According to r2SCAN meta-GGA, orthorhombic Ti3VN4 in Cmmm, #65 has a calculated density of 5.54 g/cm³, an E_hull (compound itself excluded from the hull) of 10 meV/atom, a cohesive energy of the solid of 6.52 eV/atom and a N(E_F) of 0.32 per eV per atom.